| compound | system | functional | remark | thermochemical threshold at 0 K [eV] |
|---|---|---|---|---|
| NbCl4 + F⁺ + 2e⁻ channel in the electron ionization of gas-phase NbFCl4 | - | r2SCAN-D4//ωB97X-D3(BJ) | not checked against measurements | 22.28 |
| gas-phase dissociative ionization e⁻ + AlMe2(GeH3) → AlMe(GeH3)⁺ + CH3 + 2 e⁻ | - | PBE0-D3(BJ)//ωB97X-D3(BJ) | not checked against measurements | 9.59 |
| gas-phase dissociative ionization e⁻ + GeCl(NMe2) → Ge(NMe2) + Cl⁺ + 2 e⁻ | - | B2GP-PLYP-D3(BJ)//ωB97X-D3(BJ) | not checked against measurements | 17.06 |
| gas-phase DEA reaction RuO2Br2 + e⁻ → RuOBr2⁻ + O | - | ωB97M-V//ωB97X-D3(BJ) | not checked against measurements; unsure, as CCSD(T) disagrees | 0.34 |
| gas-phase dissociative ionization e⁻ + SiEt(OMe) → Si(OMe)⁺ + C2H5 + 2 e⁻ | - | B2GP-PLYP-D3(BJ)//ωB97X-D3(BJ) | not checked against measurements | 9.02 |
| gas-phase dissociative ionization e⁻ + Ta(NEt)Br3 → Ta(NEt)Br2⁺ + Br + 2 e⁻ | - | ωB97M-V//ωB97X-D3(BJ) | not checked against measurements | 11.82 |
| gas-phase dissociative electron attachment e⁻ + iPr-amd → (CH3)2CHNCNCH(CH3)2⁻ + CH3 | parent molecule: the neutral radical of the N,N'-diisopropylacetamidinato ligand | B2GP-PLYP-D3(BJ)//ωB97X-D3(BJ) | not checked against measurements | 1.31 |
| gas-phase ion-pair formation e⁻ + EtC≡CEt → CH3CH2CC⁻ + C2H5⁺ + e⁻ | parent molecule: 3-hexyne | ωB97M-V//ωB97X-D3(BJ) | not checked against measurements | 10.46 |
| gas-phase electron–RhOBr collision process yielding the RhBr⁺ fragment ion, a neutral O atom and 2 free electrons | - | PBE0-D3(BJ)//ωB97X-D3(BJ) | not checked against measurements | 12.34 |
| gas-phase dissociative electron attachment e⁻ + SiH3(vinyl) → SiH2(vinyl)⁻ + H | - | r2SCAN-D4//ωB97X-D3(BJ) | not checked against measurements | 2.40 |
| InHI + I⁺ + 2e⁻ channel in the electron ionization of gas-phase InHI2 | - | B2GP-PLYP-D3(BJ)//ωB97X-D3(BJ) | not checked against measurements | 13.09 |
| the gas-phase dissociative ionization e⁻ + nPrSH → CH3CH2CHSH⁺ + H + 2 e⁻ | parent molecule: 1-propanethiol | PBE0-D3(BJ)//ωB97X-D3(BJ) | not checked against measurements | 10.60 |
| gas-phase dissociative electron attachment e⁻ + Si(tBu)F3 → Si(tBu)F2 + F⁻ | - | r2SCAN-D4//ωB97X-D3(BJ) | not checked against measurements | 3.56 |
| the gas-phase dissociative electron attachment e⁻ + VOBr → VO + Br⁻ | - | CCSD(T)//ωB97X-D3(BJ) | not checked against measurements; some of this molecule's thresholds have a large triples correction | 0.58 |
| In(OH2) + Cl⁺ + 2e⁻ channel in the electron ionization of gas-phase InCl(OH2) | - | ωB97M-V//ωB97X-D3(BJ) | not checked against measurements | 17.62 |
| electron-capture-induced dissociation of vapor-phase Ni(OAc) into OAc and Ni⁻ | - | r2SCAN-D4//ωB97X-D3(BJ) | not checked against measurements | 2.72 |
| the gas-phase dissociative electron attachment e⁻ + SiCpH2 → SiCpH + H⁻ | - | PBE0-D3(BJ)//ωB97X-D3(BJ) | not checked against measurements | 1.59 |
| the gas-phase dissociative ionization e⁻ + BH3(OMe2) → BH3 + Me2O⁺ + 2 e⁻ | - | ωB97M-V//ωB97X-D3(BJ) | not checked against measurements | 10.51 |
| gas-phase dissociative ionization e⁻ + MoCp(CO)2 → MoCp(CO)⁺ + CO + 2 e⁻ | - | ωB97M-V//ωB97X-D3(BJ) | not checked against measurements; far from the other functionals | 8.30 |
| the gas-phase dissociative electron attachment e⁻ + BH2(OH) → BH2 + OH⁻ | - | PBE0-D3(BJ)//ωB97X-D3(BJ) | not checked against measurements | 4.76 |
| gas-phase dissociative ionization e⁻ + RhCp2 → RhCp⁺ + Cp + 2 e⁻ | - | ωB97M-V//ωB97X-D3(BJ) | not checked against measurements | 10.24 |
| reaction PF3(g) + e⁻ → PF2(g) + F⁻(g) | - | CCSD(T)//ωB97X-D3(BJ) | not checked against measurements | 2.30 |
| the gas-phase dissociative electron attachment e⁻ + Ir(CO)2(NO) → Ir(CO)2⁻ + NO | - | ωB97M-V//ωB97X-D3(BJ) | not checked against measurements | 0.07 |
| gas-phase DEA reaction WCl3Br2 + e⁻ → WCl2Br2⁻ + Cl | - | ωB97M-V//ωB97X-D3(BJ) | not checked against measurements; far from the other functionals | 0.20 |
| gas-phase dissociative ionization e⁻ + MgCpH → MgH⁺ + Cp + 2 e⁻ | - | CCSD(T)//ωB97X-D3(BJ) | not checked against measurements | 10.66 |
| gas-phase ion-pair formation e⁻ + GeMe(NH2)3 → GeMe(NH2)2⁺ + NH2⁻ + e⁻ | - | PBE0-D3(BJ)//ωB97X-D3(BJ) | not checked against measurements | 8.96 |
| gas-phase dissociative electron attachment e⁻ + GaHEt → GaEt + H⁻ | - | B2GP-PLYP-D3(BJ)//ωB97X-D3(BJ) | not checked against measurements | 1.09 |
| the gas-phase dissociative electron attachment e⁻ + AlHCl2 → AlHCl⁻ + Cl | - | r2SCAN-D4//ωB97X-D3(BJ) | not checked against measurements | 3.58 |
| gas-phase ion-pair formation e⁻ + Cu(vtms) → Cu⁻ + SiMe3(vinyl)⁺ + e⁻ | vtms: vinyltrimethylsilane | ωB97M-V//ωB97X-D3(BJ) | not checked against measurements | 8.37 |
| gas-phase ion-pair formation e⁻ + SiCl2(OMe) → SiCl(OMe)⁺ + Cl⁻ + e⁻ | - | r2SCAN-D4//ωB97X-D3(BJ) | not checked against measurements | 8.27 |
| gas-phase DEA reaction Si(SiH3)Cl3 + e⁻ → Si(SiH3)Cl2⁻ + Cl | - | CCSD(T)//ωB97X-D3(BJ) | not checked against measurements | 2.13 |
| the gas-phase ion-pair formation e⁻ + GaMe3(SMe2) → GaMe2(SMe2)⁺ + CH3⁻ + e⁻ | - | ωB97M-V//ωB97X-D3(BJ) | not checked against measurements | 8.14 |